HSE03 predicts that GaAlO₃ (R3c) (remark: doubtful: it includes the strain energy of another functional's geometry) has a mixing energy relative to Al₂O₃ and Ga₂O₃ in the R3̄c structure of 6.145 meV atom⁻¹.